Relaxed structures from a DFT study of the ligand transfer F* + AlCl2(CH3) → Cl* + AlFCl(CH3), which hands Cl to a top Al atom (originally bonded to 5 F) on α-AlF3(01-12) at its fivefold site

They can include metastable forms and reference structures, such as a clean host or a free molecule. Learned potentials proposed many of the starting structures, and made any amorphous part.

A slab (Al49CCl2F144H3), relaxed in r2SCAN+rVV10 with the first 56 atoms held:
199
Lattice="13.872 0 0 0.5614 13.8607 0 0 0 27.5" pbc="T T F"
F 6.68 0.451 6
F 13.616 0.451 6.001
F 3.353 3.916 6
F 10.285 3.914 6.001
F 6.958 7.379 6.001
F 13.898 7.383 6
F 3.633 10.847 6
F 10.57 10.849 6
F 1.965 0.369 7.363
F 8.901 0.369 7.363
F 3.991 1.794 7.396
F 10.927 1.794 7.397
F 5.574 3.834 7.363
F 12.509 3.834 7.362
F 0.663 5.26 7.395
F 7.6 5.259 7.396
F 2.246 7.3 7.363
F 9.181 7.299 7.362
F 4.272 8.725 7.396
F 11.207 8.725 7.395
F 5.854 10.765 7.363
F 12.791 10.765 7.363
F 0.944 12.19 7.396
F 7.88 12.19 7.396
Al 0.153 0.141 7.579
Al 7.089 0.141 7.579
Al 3.762 3.606 7.579
Al 10.697 3.606 7.58
Al 0.434 7.072 7.579
Al 7.37 7.071 7.579
Al 4.042 10.536 7.579
Al 10.978 10.537 7.579
Al 3.605 0.18 7.966
Al 10.541 0.18 7.967
Al 0.277 3.646 7.966
Al 7.214 3.645 7.967
Al 3.886 7.111 7.966
Al 10.822 7.111 7.965
Al 0.559 10.576 7.966
Al 7.494 10.576 7.966
F 6.93 1.913 8.076
F 13.866 1.913 8.076
F 2.002 3.298 8.083
F 8.938 3.297 8.086
F 3.603 5.378 8.076
F 10.539 5.378 8.075
F 5.611 6.763 8.085
F 12.546 6.763 8.082
F 7.211 8.843 8.075
F 14.147 8.843 8.077
F 2.283 10.227 8.084
F 9.219 10.228 8.083
F 3.883 12.308 8.076
F 10.819 12.308 8.077
F 5.891 13.693 8.084
F 12.827 13.693 8.084
F 4.125 3.339 9.418
F 11.054 3.35 9.449
F 0.82 6.802 9.416
F 4.418 10.271 9.425
F 11.358 10.274 9.418
F 1.094 13.738 9.427
F 8.027 13.725 9.418
F 7.727 6.82 9.459
F 3.293 0.605 9.615
F 10.232 0.6 9.618
F 6.912 4.087 9.603
F 13.861 4.066 9.619
F 3.592 7.538 9.618
F 10.5 7.531 9.608
F 7.181 10.98 9.62
F 14.117 11.003 9.615
F 12.679 7.533 10.84
F 5.458 0.596 10.884
F 12.399 0.599 10.885
F 0.694 2.015 10.896
F 7.605 2.005 10.854
F 2.136 4.075 10.921
F 4.276 5.48 10.883
F 11.218 5.471 10.901
F 5.744 7.53 10.943
F 0.949 8.95 10.876
F 7.878 8.933 10.947
F 2.408 10.998 10.881
F 9.34 10.995 10.872
F 4.555 12.411 10.88
F 11.497 12.413 10.88
F 9.067 4.051 10.97
Al 0.276 0.279 11.145
Al 7.212 0.267 11.132
Al 3.88 3.74 11.135
Al 0.551 7.208 11.13
Al 4.158 10.672 11.142
Al 11.093 10.674 11.134
Al 10.835 3.734 11.199
Al 7.494 7.194 11.219
Al 3.741 0.278 11.348
Al 7.337 3.733 11.31
Al 10.964 7.211 11.328
Al 10.685 0.277 11.357
Al 0.42 3.745 11.366
Al 4.023 7.213 11.357
Al 0.693 10.677 11.351
Al 7.63 10.667 11.359
F 3.485 2.041 11.616
F 10.428 2.027 11.625
F 5.587 3.392 11.553
F 12.561 3.386 11.597
F 7.089 5.478 11.626
F 14.032 5.51 11.614
F 2.268 6.883 11.598
F 9.223 6.864 11.612
F 3.765 8.977 11.618
F 10.704 8.979 11.589
F 5.872 10.357 11.618
F 12.812 10.354 11.611
F 7.379 12.436 11.611
F 14.318 12.441 11.618
F 2.553 13.809 11.617
F 9.488 13.808 11.611
F 6.914 0.736 12.874
F 13.845 0.745 12.887
F 10.643 4.136 12.946
F 3.666 4.2 12.896
F 14.127 7.672 12.864
F 3.851 11.141 12.881
F 10.783 11.152 12.867
F 7.556 3.4 13.043
F 11.406 6.991 13.018
F 7.233 7.565 12.983
F 11.074 0.012 13.082
F 0.793 3.49 13.097
F 4.384 6.939 13.075
F 1.081 10.404 13.071
F 8.023 10.413 13.074
F 4.689 13.856 13.068
F 9.352 7.62 14.349
F 2.124 0.642 14.449
F 9.056 0.642 14.427
F 4.295 2.135 14.36
F 7.823 5.501 14.443
F 0.975 5.612 14.448
F 2.394 7.597 14.408
F 4.546 9.081 14.444
F 11.513 9.101 14.352
F 6.002 11.054 14.421
F 12.945 11.057 14.424
F 1.232 12.544 14.405
F 8.186 12.515 14.404
Al 0.376 0.418 14.536
Al 7.324 0.372 14.512
F 11.26 2.127 14.492
F 12.687 4.146 14.538
Al 0.657 7.35 14.516
Al 4.263 10.817 14.529
Al 11.2 10.823 14.512
Al 3.968 3.86 14.559
Al 10.947 3.878 14.704
Al 7.64 7.292 14.72
F 9.225 3.438 14.831
Al 7.498 3.766 14.806
F 5.724 4.064 14.784
Al 11.105 7.368 14.829
Al 3.895 0.393 14.898
Al 10.833 0.4 14.931
F 10.675 5.617 14.933
Al 4.15 7.329 14.906
Al 0.833 10.799 14.911
Al 7.772 10.771 14.908
Al 0.561 3.87 14.956
F 12.902 7 15.048
F 5.694 0.053 15.072
F 12.63 0.07 15.123
F 2.361 3.502 15.105
F 3.807 5.517 15.108
F 5.919 6.984 15.081
F 0.513 8.997 15.13
F 7.42 9.012 15.112
F 2.634 10.492 15.097
F 9.582 10.467 15.097
F 4.128 12.465 15.146
F 11.062 12.46 15.126
F 7.158 2.016 15.162
F 0.243 2.061 15.152
F 10.925 7.778 16.436
F 10.502 0.761 16.523
F 3.671 0.87 16.477
F 3.844 7.697 16.501
F 0.559 11.23 16.493
F 7.495 11.218 16.488
F 7.61 4.043 16.588
F 0.378 4.275 16.559
Cl 8.206 6.888 17.036
Cl 10.747 3.967 17.153
Al 8.761 4.837 17.697
C 8.399 4.551 19.553
H 8.386 3.484 19.787
H 7.437 4.975 19.846
H 9.167 5.01 20.179

A slab (Al49CCl2F144H3), relaxed in r2SCAN+rVV10 with the first 56 atoms held:
199
Lattice="13.872 0 0 0.5614 13.8607 0 0 0 27.5" pbc="T T F"
F 6.68 0.451 6
F 13.616 0.451 6.001
F 3.353 3.916 6
F 10.285 3.914 6.001
F 6.958 7.379 6.001
F 13.898 7.383 6
F 3.633 10.847 6
F 10.57 10.849 6
F 1.965 0.369 7.363
F 8.901 0.369 7.363
F 3.991 1.794 7.396
F 10.927 1.794 7.397
F 5.574 3.834 7.363
F 12.509 3.834 7.362
F 0.663 5.26 7.395
F 7.6 5.259 7.396
F 2.246 7.3 7.363
F 9.181 7.299 7.362
F 4.272 8.725 7.396
F 11.207 8.725 7.395
F 5.854 10.765 7.363
F 12.791 10.765 7.363
F 0.944 12.19 7.396
F 7.88 12.19 7.396
Al 0.153 0.141 7.579
Al 7.089 0.141 7.579
Al 3.762 3.606 7.579
Al 10.697 3.606 7.58
Al 0.434 7.072 7.579
Al 7.37 7.071 7.579
Al 4.042 10.536 7.579
Al 10.978 10.537 7.579
Al 3.605 0.18 7.966
Al 10.541 0.18 7.967
Al 0.277 3.646 7.966
Al 7.214 3.645 7.967
Al 3.886 7.111 7.966
Al 10.822 7.111 7.965
Al 0.559 10.576 7.966
Al 7.494 10.576 7.966
F 6.93 1.913 8.076
F 13.866 1.913 8.076
F 2.002 3.298 8.083
F 8.938 3.297 8.086
F 3.603 5.378 8.076
F 10.539 5.378 8.075
F 5.611 6.763 8.085
F 12.546 6.763 8.082
F 7.211 8.843 8.075
F 14.147 8.843 8.077
F 2.283 10.227 8.084
F 9.219 10.228 8.083
F 3.883 12.308 8.076
F 10.819 12.308 8.077
F 5.891 13.693 8.084
F 12.827 13.693 8.084
F 4.131 3.343 9.421
F 0.808 6.804 9.424
F 7.747 6.815 9.418
F 4.42 10.274 9.426
F 11.359 10.254 9.414
F 1.107 13.728 9.417
F 11.057 3.35 9.455
F 8.016 13.755 9.455
F 3.317 0.604 9.622
F 10.221 0.619 9.601
F 6.909 4.065 9.611
F 13.842 4.066 9.616
F 3.563 7.541 9.612
F 10.507 7.517 9.618
F 7.181 10.992 9.617
F 14.118 11 9.616
F 12.407 0.588 10.847
F 11.507 12.396 10.837
F 5.475 0.612 10.949
F 0.687 2.011 10.881
F 7.605 2.014 10.94
F 2.121 4.068 10.882
F 9.072 4.061 10.936
F 4.263 5.491 10.879
F 11.203 5.466 10.934
F 5.725 7.549 10.868
F 12.665 7.519 10.876
F 0.941 8.944 10.885
F 7.885 8.952 10.889
F 2.411 10.996 10.881
F 9.348 10.987 10.874
F 4.567 12.416 10.889
Al 0.287 0.274 11.128
Al 3.87 3.748 11.138
Al 0.543 7.202 11.142
Al 7.477 7.218 11.134
Al 4.166 10.678 11.144
Al 11.098 10.662 11.123
Al 7.227 0.272 11.212
Al 10.821 3.725 11.211
Al 10.691 0.264 11.297
Al 7.337 3.759 11.335
Al 4.015 7.219 11.347
Al 0.699 10.673 11.349
Al 3.757 0.286 11.364
Al 0.414 3.74 11.359
Al 10.95 7.198 11.355
Al 7.633 10.676 11.359
F 3.482 2.049 11.618
F 10.443 2.005 11.631
F 5.579 3.432 11.59
F 12.551 3.387 11.605
F 7.073 5.53 11.576
F 14.033 5.504 11.62
F 2.261 6.892 11.612
F 9.192 6.892 11.614
F 3.764 8.981 11.616
F 10.711 8.969 11.607
F 5.878 10.347 11.621
F 12.815 10.351 11.61
F 7.383 12.424 11.619
F 14.324 12.438 11.615
F 2.56 13.81 11.611
F 9.523 13.78 11.601
F 13.841 0.742 12.864
F 3.553 4.218 12.875
F 7.155 7.681 12.872
F 14.1 7.664 12.881
F 3.858 11.149 12.882
F 10.792 11.137 12.859
F 7.017 0.635 12.976
F 7.665 3.57 13.036
F 10.608 4.108 12.974
F 11.687 13.796 13.006
F 4.14 0.019 13.082
F 0.782 3.475 13.09
F 4.4 6.945 13.068
F 11.342 6.941 13.067
F 1.09 10.393 13.07
F 8.021 10.42 13.088
F 2.145 0.657 14.394
F 4.279 2.177 14.427
F 5.678 4.213 14.437
F 2.373 7.577 14.401
F 9.313 7.605 14.389
F 4.539 9.09 14.393
F 11.498 9.051 14.384
F 12.946 11.021 14.398
F 1.265 12.53 14.389
Al 0.422 0.405 14.497
F 9.151 0.656 14.466
F 11.228 2.047 14.464
Al 3.953 3.908 14.528
F 12.653 4.067 14.516
F 0.916 5.604 14.459
F 7.855 5.649 14.453
Al 0.632 7.342 14.532
Al 7.57 7.377 14.522
Al 4.266 10.827 14.533
Al 11.205 10.768 14.495
F 6.011 11.05 14.462
F 8.212 12.536 14.501
Al 7.369 0.425 14.732
Al 10.905 3.819 14.729
Al 10.894 0.31 14.756
Al 3.909 0.416 14.915
F 7.047 2.144 14.929
F 9.186 3.477 14.915
Al 0.536 3.848 14.949
Al 7.434 3.898 14.857
Al 4.137 7.349 14.903
Al 11.068 7.311 14.894
Al 0.843 10.788 14.903
Al 7.783 10.809 14.942
F 12.656 0.022 15.047
F 5.672 0.072 15.115
F 0.245 2.024 15.149
F 2.339 3.545 15.1
F 10.716 5.547 15.091
F 3.789 5.557 15.137
F 5.937 7.049 15.099
F 12.876 7.015 15.105
F 0.514 8.993 15.142
F 7.451 9.01 15.142
F 2.636 10.485 15.111
F 9.594 10.464 15.106
F 11.084 12.432 15.092
F 4.119 12.47 15.135
F 10.772 0.554 16.525
F 3.577 0.831 16.492
F 7.253 4.203 16.489
F 3.843 7.793 16.479
F 10.783 7.759 16.472
F 0.519 11.25 16.471
F 7.511 11.172 16.543
F 0.308 4.229 16.552
Cl 7.909 0.631 17.135
Cl 10.859 3.41 17.142
Al 9.891 1.479 17.736
C 10.23 1.095 19.579
H 10.341 0.016 19.717
H 11.143 1.577 19.933
H 9.409 1.42 20.222

A slab (Al48ClF143), relaxed in r2SCAN+rVV10 with the first 56 atoms held:
192
Lattice="13.872 0 0 0.5614 13.8607 0 0 0 27.5" pbc="T T F"
F 6.68 0.451 6
F 13.616 0.451 6.001
F 3.353 3.916 6
F 10.285 3.914 6.001
F 6.958 7.379 6.001
F 13.898 7.383 6
F 3.633 10.847 6
F 10.57 10.849 6
F 1.965 0.369 7.363
F 8.901 0.369 7.363
F 3.991 1.794 7.396
F 10.927 1.794 7.397
F 5.574 3.834 7.363
F 12.509 3.834 7.362
F 0.663 5.26 7.395
F 7.6 5.259 7.396
F 2.246 7.3 7.363
F 9.181 7.299 7.362
F 4.272 8.725 7.396
F 11.207 8.725 7.395
F 5.854 10.765 7.363
F 12.791 10.765 7.363
F 0.944 12.19 7.396
F 7.88 12.19 7.396
Al 0.153 0.141 7.579
Al 7.089 0.141 7.579
Al 3.762 3.606 7.579
Al 10.697 3.606 7.58
Al 0.434 7.072 7.579
Al 7.37 7.071 7.579
Al 4.042 10.536 7.579
Al 10.978 10.537 7.579
Al 3.605 0.18 7.966
Al 10.541 0.18 7.967
Al 0.277 3.646 7.966
Al 7.214 3.645 7.967
Al 3.886 7.111 7.966
Al 10.822 7.111 7.965
Al 0.559 10.576 7.966
Al 7.494 10.576 7.966
F 6.93 1.913 8.076
F 13.866 1.913 8.076
F 2.002 3.298 8.083
F 8.938 3.297 8.086
F 3.603 5.378 8.076
F 10.539 5.378 8.075
F 5.611 6.763 8.085
F 12.546 6.763 8.082
F 7.211 8.843 8.075
F 14.147 8.843 8.077
F 2.283 10.227 8.084
F 9.219 10.228 8.083
F 3.883 12.308 8.076
F 10.819 12.308 8.077
F 5.891 13.693 8.084
F 12.827 13.693 8.084
F 4.142 3.339 9.419
F 11.069 3.35 9.441
F 0.815 6.804 9.421
F 7.747 6.804 9.427
F 4.422 10.27 9.423
F 11.357 10.269 9.419
F 1.092 13.734 9.423
F 8.03 13.738 9.421
F 3.293 0.602 9.615
F 10.228 0.604 9.615
F 6.917 4.064 9.623
F 13.822 4.065 9.615
F 3.578 7.533 9.616
F 10.508 7.523 9.615
F 7.181 10.995 9.615
F 14.119 11 9.615
F 2.121 4.059 10.843
F 5.46 0.6 10.872
F 12.392 0.594 10.887
F 0.663 2.016 10.878
F 7.611 2.017 10.904
F 9.068 4.066 10.905
F 4.277 5.479 10.887
F 11.207 5.475 10.93
F 5.741 7.525 10.884
F 12.677 7.528 10.862
F 0.951 8.947 10.881
F 7.884 8.943 10.888
F 2.413 10.994 10.876
F 9.345 10.996 10.875
F 4.562 12.412 10.885
F 11.495 12.41 10.871
Al 0.275 0.276 11.14
Al 7.209 0.273 11.137
Al 3.872 3.742 11.134
Al 0.555 7.207 11.138
Al 7.492 7.203 11.145
Al 4.163 10.672 11.14
Al 11.099 10.675 11.135
Al 10.813 3.735 11.173
Al 10.677 0.274 11.349
Al 10.964 7.218 11.347
Al 3.747 0.281 11.351
Al 0.416 3.744 11.351
Al 7.356 3.744 11.372
Al 4.026 7.209 11.354
Al 0.699 10.676 11.35
Al 7.633 10.673 11.35
F 3.492 2.043 11.608
F 10.426 2.033 11.615
F 5.596 3.414 11.599
F 12.533 3.422 11.633
F 7.103 5.505 11.627
F 14.041 5.508 11.613
F 2.273 6.885 11.609
F 9.209 6.89 11.614
F 3.776 8.973 11.614
F 10.707 8.981 11.599
F 5.88 10.348 11.611
F 12.817 10.352 11.609
F 7.378 12.435 11.608
F 14.321 12.439 11.614
F 2.556 13.814 11.609
F 9.485 13.807 11.606
F 6.905 0.727 12.87
F 13.851 0.745 12.872
F 3.493 4.196 12.857
F 10.482 4.153 12.94
F 7.183 7.654 12.888
F 14.124 7.669 12.875
F 3.859 11.14 12.875
F 10.795 11.144 12.87
F 4.148 0.03 13.071
F 0.824 3.475 13.067
F 7.794 3.503 13.108
F 4.418 6.934 13.07
F 11.381 6.99 13.052
F 1.094 10.406 13.066
F 8.023 10.396 13.067
F 11.599 13.848 13.07
F 5.671 4.175 14.1
F 11.222 2.119 14.348
F 2.139 0.651 14.401
F 12.708 4.079 14.42
F 0.944 5.614 14.431
F 2.408 7.563 14.406
F 9.336 7.562 14.384
F 4.549 9.077 14.395
F 11.496 9.097 14.405
F 6.014 11.026 14.423
F 12.955 11.048 14.41
F 1.256 12.541 14.4
F 8.164 12.539 14.376
Al 0.398 0.415 14.519
Al 7.296 0.409 14.523
F 9.035 0.657 14.504
F 4.295 2.167 14.456
Al 3.975 3.901 14.497
F 7.85 5.606 14.531
Al 0.667 7.355 14.527
Al 7.598 7.361 14.541
Al 4.27 10.813 14.524
Al 11.211 10.829 14.521
Al 10.988 3.871 14.584
Al 3.889 0.402 14.921
Al 10.84 0.399 14.911
Al 0.582 3.857 14.926
Al 7.276 3.89 14.905
Al 4.167 7.336 14.912
Al 11.114 7.359 14.889
Al 0.849 10.803 14.909
Al 7.784 10.804 14.907
F 7.051 2.074 15.046
F 10.865 5.579 15.026
F 5.68 0.055 15.106
F 12.641 0.072 15.058
F 0.269 2.054 15.135
F 2.367 3.563 15.107
F 3.877 5.53 15.137
F 5.963 7.055 15.104
F 12.916 7.058 15.107
F 0.549 9.005 15.124
F 7.485 9.004 15.146
F 2.646 10.487 15.099
F 9.583 10.497 15.087
F 4.136 12.46 15.118
F 11.074 12.465 15.131
Cl 9.332 3.494 15.975
F 6.554 4.234 16.374
F 3.581 0.796 16.502
F 10.644 0.794 16.51
F 0.267 4.263 16.505
F 3.863 7.768 16.486
F 10.785 7.759 16.468
F 0.554 11.234 16.486
F 7.503 11.249 16.482

A slab (Al49CCl2F144H3), relaxed in r2SCAN+rVV10 with the first 56 atoms held:
199
Lattice="13.872 0 0 0.5614 13.8607 0 0 0 27.5" pbc="T T F"
F 6.68 0.451 6
F 13.616 0.451 6.001
F 3.353 3.916 6
F 10.285 3.914 6.001
F 6.958 7.379 6.001
F 13.898 7.383 6
F 3.633 10.847 6
F 10.57 10.849 6
F 1.965 0.369 7.363
F 8.901 0.369 7.363
F 3.991 1.794 7.396
F 10.927 1.794 7.397
F 5.574 3.834 7.363
F 12.509 3.834 7.362
F 0.663 5.26 7.395
F 7.6 5.259 7.396
F 2.246 7.3 7.363
F 9.181 7.299 7.362
F 4.272 8.725 7.396
F 11.207 8.725 7.395
F 5.854 10.765 7.363
F 12.791 10.765 7.363
F 0.944 12.19 7.396
F 7.88 12.19 7.396
Al 0.153 0.141 7.579
Al 7.089 0.141 7.579
Al 3.762 3.606 7.579
Al 10.697 3.606 7.58
Al 0.434 7.072 7.579
Al 7.37 7.071 7.579
Al 4.042 10.536 7.579
Al 10.978 10.537 7.579
Al 3.605 0.18 7.966
Al 10.541 0.18 7.967
Al 0.277 3.646 7.966
Al 7.214 3.645 7.967
Al 3.886 7.111 7.966
Al 10.822 7.111 7.965
Al 0.559 10.576 7.966
Al 7.494 10.576 7.966
F 6.93 1.913 8.076
F 13.866 1.913 8.076
F 2.002 3.298 8.083
F 8.938 3.297 8.086
F 3.603 5.378 8.076
F 10.539 5.378 8.075
F 5.611 6.763 8.085
F 12.546 6.763 8.082
F 7.211 8.843 8.075
F 14.147 8.843 8.077
F 2.283 10.227 8.084
F 9.219 10.228 8.083
F 3.883 12.308 8.076
F 10.819 12.308 8.077
F 5.891 13.693 8.084
F 12.827 13.693 8.084
F 4.125 3.339 9.419
F 11.055 3.35 9.448
F 0.821 6.801 9.416
F 4.418 10.271 9.425
F 11.358 10.274 9.418
F 1.094 13.738 9.426
F 8.027 13.725 9.418
F 7.727 6.82 9.46
F 3.292 0.606 9.615
F 10.232 0.6 9.618
F 6.911 4.087 9.604
F 13.861 4.065 9.619
F 3.593 7.539 9.618
F 10.5 7.531 9.608
F 7.181 10.98 9.62
F 14.117 11.003 9.615
F 12.679 7.533 10.84
F 5.457 0.596 10.882
F 12.399 0.599 10.885
F 0.693 2.014 10.897
F 7.605 2.006 10.854
F 2.136 4.075 10.921
F 4.276 5.48 10.883
F 11.218 5.471 10.9
F 5.744 7.531 10.945
F 0.949 8.95 10.876
F 7.878 8.934 10.948
F 2.407 10.998 10.879
F 9.34 10.994 10.872
F 4.555 12.413 10.878
F 11.497 12.413 10.88
F 9.067 4.051 10.967
Al 0.276 0.278 11.145
Al 7.212 0.268 11.132
Al 3.879 3.741 11.137
Al 0.551 7.207 11.129
Al 4.158 10.673 11.141
Al 11.093 10.673 11.134
Al 10.835 3.734 11.197
Al 7.494 7.194 11.22
Al 3.741 0.279 11.347
Al 7.336 3.734 11.31
Al 10.965 7.211 11.328
Al 10.684 0.277 11.357
Al 0.42 3.744 11.366
Al 4.023 7.213 11.356
Al 0.693 10.676 11.35
Al 7.63 10.668 11.36
F 3.485 2.042 11.617
F 10.428 2.027 11.625
F 5.587 3.393 11.555
F 12.56 3.386 11.597
F 7.089 5.479 11.627
F 14.032 5.509 11.613
F 2.268 6.884 11.597
F 9.223 6.864 11.612
F 3.765 8.978 11.618
F 10.705 8.978 11.589
F 5.872 10.358 11.618
F 12.812 10.353 11.611
F 7.379 12.436 11.611
F 14.318 12.44 11.617
F 2.553 13.809 11.617
F 9.487 13.809 11.611
F 6.91 0.739 12.872
F 13.843 0.741 12.888
F 10.638 4.135 12.944
F 3.665 4.203 12.899
F 14.128 7.671 12.863
F 3.85 11.147 12.879
F 10.784 11.151 12.866
F 7.557 3.402 13.044
F 11.406 6.989 13.018
F 7.235 7.567 12.986
F 4.127 -0.001 13.068
F 11.075 0.012 13.081
F 0.796 3.489 13.096
F 4.385 6.935 13.073
F 1.082 10.405 13.07
F 8.022 10.411 13.074
F 2.122 0.641 14.448
F 9.054 0.643 14.42
F 4.291 2.14 14.366
F 7.822 5.503 14.446
F 2.395 7.592 14.405
F 9.354 7.621 14.353
F 4.547 9.083 14.42
F 11.515 9.1 14.351
F 6.003 11.054 14.425
F 12.946 11.056 14.426
F 1.23 12.542 14.413
F 8.185 12.517 14.395
Al 0.373 0.416 14.537
Al 7.322 0.373 14.51
F 11.258 2.126 14.494
F 12.685 4.145 14.526
F 0.975 5.609 14.452
Al 0.658 7.347 14.514
Al 4.264 10.818 14.525
Al 11.201 10.821 14.511
Al 3.966 3.865 14.563
Al 10.946 3.877 14.7
Al 7.642 7.294 14.724
F 9.225 3.439 14.832
Al 7.498 3.767 14.808
F 5.724 4.067 14.785
Al 11.108 7.367 14.83
Al 3.893 0.394 14.898
Al 10.828 0.399 14.93
F 10.675 5.616 14.934
Al 4.153 7.335 14.902
Al 0.834 10.795 14.912
Al 7.774 10.774 14.908
Al 0.557 3.868 14.954
F 12.904 6.997 15.045
F 5.692 0.055 15.072
F 12.627 0.071 15.127
F 0.241 2.059 15.149
F 2.358 3.507 15.111
F 3.809 5.523 15.118
F 5.92 6.99 15.083
F 0.515 8.994 15.125
F 7.423 9.015 15.119
F 2.636 10.489 15.096
F 9.584 10.466 15.097
F 4.127 12.465 15.144
F 11.061 12.459 15.122
F 7.157 2.017 15.161
F 10.934 7.775 16.438
F 10.485 0.754 16.521
F 3.664 0.867 16.478
F 3.856 7.727 16.494
F 0.562 11.218 16.497
F 7.502 11.233 16.486
F 7.61 4.041 16.59
F 0.357 4.264 16.556
Cl 8.209 6.882 17.04
Cl 10.752 3.964 17.152
Al 8.767 4.829 17.698
C 8.413 4.537 19.555
H 8.519 3.481 19.815
H 7.404 4.852 19.825
H 9.11 5.096 20.183

A slab (Al49CCl2F144H3), relaxed in r2SCAN+rVV10 with the first 56 atoms held:
199
Lattice="13.872 0 0 0.5614 13.8607 0 0 0 27.5" pbc="T T F"
F 6.68 0.451 6
F 13.616 0.451 6.001
F 3.353 3.916 6
F 10.285 3.914 6.001
F 6.958 7.379 6.001
F 13.898 7.383 6
F 3.633 10.847 6
F 10.57 10.849 6
F 1.965 0.369 7.363
F 8.901 0.369 7.363
F 3.991 1.794 7.396
F 10.927 1.794 7.397
F 5.574 3.834 7.363
F 12.509 3.834 7.362
F 0.663 5.26 7.395
F 7.6 5.259 7.396
F 2.246 7.3 7.363
F 9.181 7.299 7.362
F 4.272 8.725 7.396
F 11.207 8.725 7.395
F 5.854 10.765 7.363
F 12.791 10.765 7.363
F 0.944 12.19 7.396
F 7.88 12.19 7.396
Al 0.153 0.141 7.579
Al 7.089 0.141 7.579
Al 3.762 3.606 7.579
Al 10.697 3.606 7.58
Al 0.434 7.072 7.579
Al 7.37 7.071 7.579
Al 4.042 10.536 7.579
Al 10.978 10.537 7.579
Al 3.605 0.18 7.966
Al 10.541 0.18 7.967
Al 0.277 3.646 7.966
Al 7.214 3.645 7.967
Al 3.886 7.111 7.966
Al 10.822 7.111 7.965
Al 0.559 10.576 7.966
Al 7.494 10.576 7.966
F 6.93 1.913 8.076
F 13.866 1.913 8.076
F 2.002 3.298 8.083
F 8.938 3.297 8.086
F 3.603 5.378 8.076
F 10.539 5.378 8.075
F 5.611 6.763 8.085
F 12.546 6.763 8.082
F 7.211 8.843 8.075
F 14.147 8.843 8.077
F 2.283 10.227 8.084
F 9.219 10.228 8.083
F 3.883 12.308 8.076
F 10.819 12.308 8.077
F 5.891 13.693 8.084
F 12.827 13.693 8.084
F 4.125 3.339 9.418
F 11.054 3.35 9.449
F 0.82 6.802 9.416
F 4.418 10.271 9.425
F 11.358 10.274 9.418
F 1.094 13.739 9.427
F 8.027 13.725 9.418
F 7.727 6.82 9.459
F 3.293 0.605 9.615
F 10.232 0.6 9.618
F 6.912 4.087 9.604
F 13.861 4.065 9.619
F 3.593 7.538 9.618
F 10.5 7.531 9.608
F 7.181 10.98 9.62
F 14.117 11.003 9.615
F 12.679 7.533 10.84
F 5.458 0.596 10.884
F 12.399 0.599 10.885
F 0.694 2.015 10.897
F 7.605 2.005 10.854
F 2.137 4.075 10.921
F 4.276 5.48 10.883
F 11.218 5.471 10.901
F 5.744 7.53 10.944
F 7.878 8.933 10.947
F 0.949 8.95 10.876
F 2.408 10.998 10.881
F 9.34 10.995 10.872
F 4.555 12.411 10.88
F 11.497 12.413 10.88
F 9.067 4.051 10.97
Al 0.276 0.279 11.145
Al 7.212 0.267 11.132
Al 3.88 3.739 11.135
Al 0.551 7.208 11.13
Al 4.158 10.672 11.142
Al 11.093 10.674 11.134
Al 10.835 3.734 11.199
Al 7.494 7.194 11.219
Al 3.741 0.278 11.347
Al 7.337 3.733 11.31
Al 10.964 7.212 11.328
Al 10.685 0.277 11.357
Al 0.421 3.745 11.366
Al 4.023 7.212 11.357
Al 0.693 10.677 11.351
Al 7.63 10.667 11.359
F 3.485 2.041 11.616
F 10.428 2.027 11.625
F 5.587 3.392 11.553
F 12.561 3.386 11.597
F 7.089 5.478 11.626
F 14.032 5.51 11.613
F 2.268 6.883 11.598
F 9.223 6.864 11.611
F 3.765 8.977 11.618
F 10.704 8.979 11.589
F 5.872 10.357 11.618
F 12.812 10.354 11.611
F 7.379 12.436 11.611
F 14.318 12.441 11.617
F 2.553 13.809 11.617
F 9.488 13.808 11.611
F 6.913 0.736 12.874
F 13.844 0.744 12.887
F 10.643 4.136 12.946
F 3.666 4.2 12.896
F 14.127 7.672 12.864
F 3.851 11.141 12.881
F 10.783 11.153 12.867
F 7.556 3.4 13.043
F 11.406 6.991 13.018
F 7.233 7.565 12.983
F 11.074 0.012 13.081
F 0.793 3.49 13.098
F 4.385 6.939 13.075
F 1.081 10.404 13.071
F 8.023 10.413 13.074
F 4.689 13.856 13.067
F 9.352 7.62 14.348
F 2.124 0.642 14.448
F 9.056 0.642 14.428
F 4.296 2.135 14.36
F 7.823 5.501 14.443
F 0.975 5.612 14.448
F 2.394 7.597 14.408
F 4.546 9.081 14.444
F 11.513 9.102 14.35
F 6.002 11.054 14.421
F 12.945 11.058 14.425
F 1.232 12.544 14.406
F 8.186 12.516 14.405
Al 0.376 0.418 14.537
Al 7.324 0.372 14.512
F 11.26 2.128 14.491
F 12.687 4.146 14.54
Al 0.657 7.35 14.516
Al 4.263 10.817 14.529
Al 11.2 10.823 14.512
Al 3.968 3.859 14.559
Al 10.947 3.878 14.704
Al 7.64 7.292 14.72
F 9.225 3.438 14.831
Al 7.498 3.766 14.806
F 5.725 4.064 14.784
Al 11.105 7.369 14.829
Al 3.895 0.393 14.898
Al 10.832 0.401 14.93
F 10.675 5.618 14.933
Al 4.15 7.328 14.906
Al 0.833 10.799 14.911
Al 7.772 10.77 14.908
Al 0.562 3.87 14.957
F 12.902 7.001 15.048
F 5.693 0.053 15.072
F 12.63 0.069 15.123
F 2.361 3.501 15.105
F 3.807 5.517 15.108
F 5.919 6.984 15.081
F 0.513 8.997 15.129
F 7.42 9.012 15.112
F 2.634 10.491 15.098
F 9.582 10.467 15.098
F 4.128 12.465 15.146
F 11.061 12.461 15.126
F 7.158 2.016 15.162
F 0.243 2.061 15.153
F 10.925 7.779 16.435
F 10.503 0.761 16.522
F 3.67 0.869 16.477
F 3.843 7.696 16.501
F 0.559 11.23 16.494
F 7.494 11.216 16.489
F 7.61 4.043 16.588
F 0.38 4.276 16.559
Cl 8.206 6.889 17.036
Cl 10.746 3.968 17.153
Al 8.761 4.838 17.696
C 8.398 4.556 19.553
H 8.433 3.492 19.802
H 7.415 4.939 19.833
H 9.138 5.059 20.179
